With HSE06 hybrid DFT, we obtain for a pair made of H at an interstitial site and a native O interstitial in polar orthorhombic HfO2 [Pca21] (global-minimum configuration found for each charge state) (remark: not checked against measurements) a change in formation energy at a hydrostatic volume change of -1.5% (charge -1, Fermi level at the valence band top) of 198 meV, a change in formation energy at a hydrostatic volume change of +1.5% (charge -1, Fermi level at the valence band top) of -198 meV, a change in formation energy at -2% biaxial strain in the (001) plane (charge -1, Fermi level at the valence band top) of 140 meV, a change in formation energy at +2% biaxial strain in the (001) plane (charge -1, Fermi level at the valence band top) of -245 meV, a change in formation energy at -1% strain under uniaxial stress along [100] (charge -1, Fermi level at the valence band top) of 27 meV and a change in formation energy at +1% strain under uniaxial stress along [100] (charge -1, Fermi level at the valence band top) of -39 meV.
Calculations on the gas-phase dissociation CuBr → Cu + Br with PBE0-D3(BJ)//ωB97X-D3(BJ) (remark: not checked against measurements; includes a large, rough spin-orbit shift) yield a bond dissociation energy at 0 K of 3.20 eV.
With r2SCAN meta-GGA, we obtain for an O atom (bonded to 1 In and 2 Ga; 2.51 Å from the defect) at interstitial H (charge +1; as a hydroxyl; nearest metals Ga at 2.3 Å, In at 2.5 Å, Ga at 2.5 Å, Zn at 2.6 Å and Ga at 2.7 Å) in a-InGaZnO4 (cooling rate 270 K/ps) (remark: not checked against measurements; a learned potential made the glass; without the cell's charged background, about 0.2 eV higher per unit of positive charge; with the core hole its sign may differ) an initial-state O 1s binding-energy shift (relative to its element's mean in the defect-free film) of 0.39 eV and an initial-state O 1s binding-energy shift (relative to the same atom without the defect) of 0.12 eV.
With ωB97M-V//ωB97X-D3(BJ), we obtain for the gas-phase dissociation Mg(tBu)Cl⁻ → MgCl + tBu⁻ (remark: not checked against measurements) a dissociation energy at 0 K of 2.84 eV.
With r2SCAN ΔSCF on HSE06 geometries, we obtain for a Si atom (bonded to 1 O at 1.69 Å and 2 Ge at 2.46 to 2.47 Å; 0.0 Å from the defect's centre; at the Si0.75Ge0.25/SiO2 interface at the channel's lower face) at a Si dangling bond (backed by two Ge and one O) (charge -1; at the Si0.75Ge0.25/SiO2 interface at the channel's lower face) in a stack of HfO2/SiO2 on Si0.75Ge0.25(001) strained to Si (remark: atoms' shifts narrowly missed their lab check; one small model of the interface; the alloy is an ordered stand-in; the frozen core made Si's shifts 12% too large in test molecules) a core-level Si 2p binding-energy shift (relative to the mean line inside the Si0.75Ge0.25 without the defect) of -0.34 eV.
Calculations on the gas-phase reaction ScCl3(OH2) → ScCl3 + H2O with a collision-limit estimate on r2SCAN-D4//PBE0-D3(BJ) (remark: not checked against measurements) yield a log10 of an upper bound on the high-pressure rate constant in s⁻¹ (200 °C) of 3.1, a log10 of an upper bound on the high-pressure rate constant in s⁻¹ (300 °C) of 5.4 and a log10 of an upper bound on the high-pressure rate constant in s⁻¹ (400 °C) of 7.0.
With RPBE//rev-vdW-DF2, we obtain for atomic Ir adsorbed on Ir(211) (remark: the same calculation in rev-vdW-DF2 missed its lab check) a formation energy (against Ir(s)) of 0.47 eV.
Calculations on germanium atoms randomly occupying silicon lattice sites in NiSi2 [Fm-3m] (defect-to-lattice-site ratio 5.8:100, corresponding to 9% of the silicon positions) with GGA-PBEsol yield a typical distance from Ge to the nearest Ge of 3.82 Å, a typical distance from Ge to the nearest Ni of 2.39 Å, a typical distance from Ge to the nearest Si of 2.71 Å, a typical distance from Ni to the nearest Ni of 3.77 Å, a typical distance from Ni to the nearest Si of 2.32 Å and a typical distance from Si to the nearest Si of 2.68 Å.
With HSE06 on r2SCAN+rVV10 geometries, we obtain for Al0.75Sc0.25N with 8.33% cation-site La doping in the layered-hexagonal (h-BN-type) phase, layers held planar (pinned to the wurtzite polymorph's (0001) surface mesh, biaxial in-plane strain of +1%, cation disorder from a single Al32Sc12La4N48 SQS) (remark: not checked against measurements) a highest filled level relative to the wurtzite film's (aligned at the anions) of 0.76 eV and a lowest empty level relative to the wurtzite film's (aligned at the anions) of -0.44 eV.
Calculations on interstitial C in β-Si3N4 [P63/m] (charge 0, spin 1, about Cs symmetry, nucleus: N with 3 Si at 1.71 to 1.73 Å, 3.92 Å from the atom with the most spin) with HSE06 hybrid DFT yield a net p spin on the atom (in its PAW sphere) of 0.009 electrons.
Calculations on the step TiCl4* + H* → TiCl3* + HCl* on the Si-terminated (111) facet of the C54 phase of TiSi2 with rev-vdW-DF2 (remark: this method puts whole depositions too far uphill) yield a reaction energy (each species adsorbed separately) of 0.98 eV.
With PBEsol on r2SCAN+rVV10 geometries, we obtain for a (001)-oriented ferroelectric KNbO3 film (P4mm) sandwiched between short-circuited nickel-terminated NiAl(001) electrodes (KO-terminated film of 17 cation planes, NiAl electrodes (CsCl structure) coherently strained to the film, sharp interfaces, monodomain) (remark: the same calculation in r2SCAN+rVV10 missed its lab check; a band edge is near the Fermi level in r2SCAN+rVV10, so carriers may spill into the film; includes any change in the interface's bonding) a change in the electron barrier on polarization switching (pointing away from the electrode minus toward it) of 0.73 eV.
With r2SCAN + a Boltzmann size-effect model, we obtain for TiAl3-type Pd3Ta (J ⟂ [100] within the (001) surface plane, single crystal, Fuchs-Sondheimer-type diffuse surfaces with p = 0) (remark: not checked against measurements; its bulk resistivity comes from a calculation that missed its lab check) a square-wire resistivity at 295 K (5 nm wide) of 27.9 μΩ cm, a square-wire resistivity at 295 K (10 nm wide) of 19.1 μΩ cm and a square-wire resistivity at 295 K (20 nm wide) of 14.2 μΩ cm.
With HSE06-D3(BJ)//r2SCAN+rVV10, we obtain for butanethiol adsorbed on Si0.5Ge0.5(100)-(2×1) slab with one H adsorbed on each atom of the surface dimers (cell footprint 1.22 nm²) (remark: not checked against measurements; one random arrangement of the alloy) a molecular adsorption energy (negative if bound) of -0.50 eV.
With transition-state theory on optB88-vdW//r2SCAN+rVV10, we obtain for the reaction Ru(chd)(CO)3 → C9H7O3Ru* + H* (by C-H scission; Ru(chd)(CO)3 = tricarbonyl(1,3-cyclohexadiene)ruthenium) at a full inhibitor layer of acetylacetone (enol) (bound by Hacac → C5H7O2* + ½ H2; 2.5 per nm²), less one molecule per cell, on bare (0001) face of ruthenium (supercell area 1.57 nm², p_gas = 10 Pa) (remark: not checked against measurements; assumes that the H is carried off; with estimated vibrations) a log10 of the net rate per site in s⁻¹, ignoring competing reactions (150 °C) of -0.4, a log10 of the net rate per site in s⁻¹, ignoring competing reactions (250 °C) of 2.2 and a log10 of the net rate per site in s⁻¹, ignoring competing reactions (350 °C) of 3.7.
Calculations on bis(ethylcyclopentadienyl)ruthenium adsorbed on a full inhibitor layer of butylphosphonic acid (bound by BuPO3H2 → PC4H10O3* + ½ H2; 5.6 per nm²) on TiN(100) (clean surface) (supercell area 1.78 nm², p_gas = 10 Pa) with transition-state theory on optB88-vdW//r2SCAN+rVV10 (remark: not checked against measurements; its electronic state is in doubt; with estimated vibrations) yield a log10 of the equilibrium fractional coverage by the intact molecule, ignoring reactions (250 °C) of -9.5.